Computed values

The (11-20) surface plane of RbNaHgF6 (P312) (8.8 Å film) was studied in HSE06 hybrid DFT (remark: doubtful: it includes the strain energy of another functional's geometry), where its γ_surf equals 0.0 J/m^2.
Within HSE06 hybrid DFT, the (010) surface of AlCu (P21/m) (8.0 Å film) (remark: doubtful: it includes the strain energy of another functional's geometry) is found to have a γ_surf of 1.3 J/m^2.
Within MS-PBEl, the (1 0 0) surface plane of CaMgGe (Pnma) (14.8 Å film) (remark: doubtful: it includes the strain energy of another functional's geometry) is found to have a γ_surf of 0.8 J/m^2.
The (1 0 1) surface plane of ScMn2Ga4 (I4/mmm) (7.9 Å film) was studied in DFT (PBEsol), where its γ_surf equals 1.5 J/m^2.
Within HSE06 hybrid DFT, the (010) surface of AgHg2InS4 (Cm) (8.2 Å film) (remark: doubtful: it includes the strain energy of another functional's geometry) is found to have a γ_surf of 0.2 J/m^2.
The (1 0 0) surface plane of Mn2Ga5 (P4/mbm) (13.0 Å film) was studied in r2SCAN meta-GGA, where its γ_surf equals 1.1 J/m^2.
Within vdW-DF3-opt2, the (1 0 1) surface plane of YCu4Al2 (I4/mmm) (11.9 Å film) (remark: doubtful: it includes the strain energy of another functional's geometry) is found to have a γ_surf of 1.6 J/m^2.
The (100) surface of CdSbSe2I (C2/m) (13.5 Å film) was studied in HSE06 hybrid DFT, where its γ_surf equals 0.1 J/m^2.
The (1 0 0) surface plane of Rb2AgVSe4 (Fddd) (7.4 Å film) was studied in r²SCAN+rVV10 (remark: doubtful: it includes the strain energy of another functional's geometry), where its γ_surf equals 0.8 J/m^2.
Within LDA+SOC, the (11-20) surface plane of NaLi2LaP2 (P-3m1) (10.7 Å film) is found to have a γ_surf of 1.0 J/m^2.
The (100) surface of KRh2P2 (I4/mmm) (5.8 Å film) was studied in SevenNet-0 (machine-learned potential), where its γ_surf equals 0.9 J/m^2.
Within HSE06 hybrid DFT, the (0 1 0) surface plane of MnFeB2 (Amm2) (8.7 Å film) (remark: doubtful: it includes the strain energy of another functional's geometry) is found to have a γ_surf of 3.0 J/m^2.
The (100) surface of Al3BP3As (Pmm2) (9.2 Å film) was studied in DFT (PBEsol), where its γ_surf equals 0.9 J/m^2.
The (0 0 1) surface plane of Rb2PdH2 (I4/mmm) (12.7 Å film) was studied in AM05, where its γ_surf equals 0.1 J/m^2.
Within PET-MAD-S 1.6 (machine-learned potential), the (10-10) surface of PdF3 (P321) (6.3 Å film) is found to have a γ_surf of 0.3 J/m^2.
The (001) surface of MnCo5Ga6 (Immm) (12.0 Å film) was studied in DFT (PBEsol), where its γ_surf equals 1.6 J/m^2.
Within HSE06 hybrid DFT, the (10-10) surface plane of YbZnPb (P63mc) (12.2 Å film) (remark: doubtful: it includes the strain energy of another functional's geometry) is found to have a γ_surf of 1.0 J/m^2.
Within DFT (PBEsol), the (1 0 0) surface plane of ZrTaSi (P4/nmm) (9.5 Å film) is found to have a γ_surf of 2.6 J/m^2.
Within HSE06 hybrid DFT, the (100) surface of ZrTa2N (P4/nmm) (8.2 Å film) (remark: doubtful: it includes the strain energy of another functional's geometry) is found to have a γ_surf of 2.7 J/m^2.
The (11-20) surface plane of NaIBr2 (P63/mmc) (9.2 Å film) was studied in r²SCAN+D3(BJ), where its γ_surf equals 0.2 J/m^2.
Within DFT (PBEsol), the (100) surface of Ba2SrIn (I-4) (14.1 Å film) is found to have a γ_surf of 0.4 J/m^2.
The (10-10) surface of MgScGa (P63/mmc) (4.1 Å film) was studied in optB88-vdW (remark: doubtful: it includes the strain energy of another functional's geometry), where its γ_surf equals 1.5 J/m^2.
Within r2SCAN meta-GGA, the (1 1 0) surface plane of Ti3SiO (Cmcm) (6.0 Å film) is found to have a γ_surf of 2.1 J/m^2.
Within DFT-LDA, the (0 1 0) surface plane of WSb2S (C2/m) (4.8 Å film) (remark: doubtful: it includes the strain energy of another functional's geometry) is found to have a γ_surf of 1.1 J/m^2.
Within vdW-DF2, the (1 1 0) surface plane of Sc5Bi4Se (I4/mmm) (11.7 Å film) (remark: doubtful: it includes the strain energy of another functional's geometry) is found to have a γ_surf of 0.3 J/m^2.
The (11-20) surface plane of La2AgSi3 (P-6m2) (8.4 Å film) was studied in MACE-MPA-0 (machine-learned potential), where its γ_surf equals 0.9 J/m^2.
Within r2SCAN meta-GGA, the (11-20) surface plane of FePt2Ni2 (R3m) (5.3 Å film) is found to have a γ_surf of 2.1 J/m^2.
The (1 0 0) surface plane of ZrPt7Si2 (I4/mmm) (7.9 Å film) was studied in optB88-vdW (remark: doubtful: it includes the strain energy of another functional's geometry), where its γ_surf equals 2.1 J/m^2.
The (11-20) surface plane of MgScS2 (R-3m) (7.2 Å film) was studied in mBEEF (remark: doubtful: it includes the strain energy of another functional's geometry), where its γ_surf equals 1.0 J/m^2.
The (0 0 1) surface plane of Pt2Ag (P21/m) (8.3 Å film) was studied in HSE06 hybrid DFT (remark: doubtful: it includes the strain energy of another functional's geometry), where its γ_surf equals 1.4 J/m^2.
The (100) surface of Ca4BiTe2I (I4/mmm) (15.8 Å film) was studied in HSE06 hybrid DFT, where its γ_surf equals 0.3 J/m^2.
Within EAM (force field), the (11-20) surface plane of PtPd2Au (C2/m) (6.9 Å film) is found to have a γ_surf of 1.8 J/m^2.